Simulation summary

formula  system  functional  remark  molecular adsorption energy (negative if bound) [eV]
amorphous Si3N4 with 4.3 F and 4.3 NH per nm²  tetrakis(tert-butoxo)hafnium adsorbed, 1.16 nm² cell  rev-vdW-DF2//r2SCAN+rVV10  not checked against measurements; crowded by its periodic images; one patch of a glass that a learned potential made; the slab has a lower form  -1.09